| Formula | Symmetry | System | Method | Remark | Result |
|---|---|---|---|---|---|
| β-Ga2O3 | C2/m | C on O's site next to Ti on Ga's site, charge 0, spin 1/2, on the Ga site with 6 O at a mean 2.00 Å and the O site with 3 Ga at a mean 1.87 Å, about Cs symmetry, nucleus: O with 2 Ga at 1.85 to 2.00 Å and 1 Ti at 1.92 Å, 2.89 Å from the atom with the most spin, mean of 2 alike | PBEsol on HSE06 geometries | this charge is never the stable one | isotropic hyperfine parameter a for ¹⁷O -0.63 MHz; uniaxial hyperfine constant b of the oxygen-17 nucleus (A∥ = a + 2b) -3.99 MHz; N↑ − N↓ in the atom's Voronoi cell 0.024 electrons |
| SiH3Cl* → SiH2Cl* + H* on the Si-terminated TaSi2(10-12) surface with 3.9 N(CH3)2/nm² preadsorbed | - | in-plane cell area 1.53 nm² | r2SCAN+rVV10//rev-vdW-DF2 | the same calculation in rev-vdW-DF2 missed its lab check on clean surfaces' barriers; the surface itself rearranges; the layer rearranges into a higher form than its reference, and a lower one may exist; the saddle has no imaginary mode on a rigid slab | E_TS − E(separately adsorbed products) 0.71 eV |
| amorphous 1:1:2 indium-gallium-zinc oxide | - | O atom (bonded to 2 In and 2 Zn; 3.70 Å from the defect) at an O vacancy (charge +2; the missing O was bonded to 2 In and 2 Zn; nearest metals Zn at 2.3 Å, In at 2.3 Å, In at 2.3 Å, Zn at 2.8 Å and Zn at 3.2 Å) | LAK on r2SCAN geometries | such values missed their lab check; a learned potential made the glass | C_Q (e²qQ/h) of ¹⁷O 2.81 MHz |
| bare Si0.5Ge0.5(100), with buckled dimers (p(2×2)) | - | one impact of a neutral 50 eV Ar atom, incident along the normal, on a line that passes 0.80 Å from Ge at the top and 1.81 Å from Ge 1.5 Å below the top, slab at 0 K | r2SCAN+rVV10 on r2SCAN geometries | not checked against measurements; not converged with the k-mesh; one trajectory, not a mean | residual energy change ΔE (relaxed slab and departed species at rest minus unperturbed slab and free projectile) 12.86 eV |